Simulation summary

hybrid DFT (HSE06) run on InMn₂PbPd₄ (space group R3̄m) finished: density of states within about 0.2 eV of the Fermi level = 0.277 states/eV per atom, spin polarisation near the Fermi level = -7.87 %, largest spin moment on one atom = 4.506 μB
r2SCAN+SOC run on Lu3RuGa2Zn3 (space group P-62m) finished: density of states within about 0.2 eV of the Fermi level = 0.804 states/eV per atom
DFT (PBEsol) run on CoCu4Al2 (space group I4mm) finished: density of states within about 0.2 eV of the Fermi level = 0.716 states/eV per atom, spin polarisation near the Fermi level = -51.97 %, largest spin moment on one atom = 1.551 μB
AM05 run on Sc3Zn4Si2 (space group P-62m) finished: density of states within about 0.2 eV of the Fermi level = 0.356 states/eV per atom
DFT (r2SCAN) run on Nb₂Ti (space group Cmcm), +2% equibiaxial strain in (100) finished: density of states within about 0.2 eV of the Fermi level = 1.485 states/eV per atom, energy relative to the unstrained cell = 7.608 meV/atom, mean in-plane stress, positive in tension = 3.370 GPa
DFT (LDA) run on Ca₂Ni₃P₄Pt (space group P4̄m2) finished: density of states within about 0.2 eV of the Fermi level = 0.519 states/eV per atom
DFT (PBEsol) run on N₅VW₃ (space group Cm) finished: density of states within about 0.2 eV of the Fermi level = 0.445 states/eV per atom
hybrid DFT (HSE06) run on AgAu₃Cr₂Pt₂ (space group Fmmm) finished: density of states within about 0.2 eV of the Fermi level = 0.303 states/eV per atom, spin polarisation near the Fermi level = 58.66 %, shear modulus (Hill average) = 44.10 GPa, Young's modulus (Hill average) = 120.4 GPa, largest spin moment on one atom = 3.967 μB, Poisson's ratio (Hill average) = 0.365
DFT (r2SCAN) run on Cr3Ni (space group Pm-3n), -1% biaxial strain in the (001) plane finished: density of states within about 0.2 eV of the Fermi level = 1.368 states/eV per atom, energy relative to the unstrained cell = 3.820 meV/atom, mean in-plane stress, positive in tension = -5.693 GPa
LDA (VWN) run on Ni2C (space group P42/mnm), on the lattice of Ni2N finished: density of states within about 0.2 eV of the Fermi level = 0.332 states/eV per atom
DFT (PBEsol) run on Au₂CuTe₄Zr (space group I4̄2m) finished: density of states within about 0.2 eV of the Fermi level = 0.798 states/eV per atom
hybrid DFT (HSE06) run on InMgPbSn (space group P4mm) finished: density of states within about 0.2 eV of the Fermi level = 0.354 states/eV per atom